crystal	symmetry	functional	calculated VBM–CBM gap [eV]
Mg15AuHf8O32	P1	DFT-HSE06	2.04